{"formula": "HfTiO4", "sg": "P21212", "xc": "DFT (r2SCAN)", "rms vibrational amplitude of hafnium along a single axis at T = 298 K [Å]": 0.060, "rms vibrational amplitude of titanium along a single axis at T = 298 K [Å]": 0.071, "rms vibrational amplitude of oxygen along a single axis at T = 298 K [Å]": 0.073}